DFT results

## 3C-silicon carbide in F-43m, zinc on the silicon site (Zn<sub>Si</sub>), neutral defect with 2 unpaired electrons, concentration 1 × 10²⁰ cm⁻³
r2SCAN + T-matrix and Boltzmann transport results
remark: this method missed its lab check; leaves out scattering by the defect's spin or reorientation; may not be converged in the phonon mesh; rough, as its spin state depends on the k-points
LTC at room temperature with a 20 nm boundary MFP: 29.0 W m-1 K-1
LTC at room temperature with a 100 nm boundary MFP: 59.9 W m-1 K-1
LTC at room temperature with a 1000 nm boundary MFP: 91.5 W m-1 K-1